Computed values

We ran PBE on the (001) surface of Mg-Cu-Al compound MgCuAl$_{2}$ (Cmcm) (t$_{film}$ = 3.5 Å) (remark: doubtful: it includes the strain energy of another functional's geometry) and found that its specific surface energy is 1.4 J m⁻².

When the (0001) surface of phenacite-type germanium nitride (t$_{film}$ = 6.2 Å) is calculated with PET-MAD-S 1.6 (machine-learned potential), the specific surface energy is 2.2 J m⁻².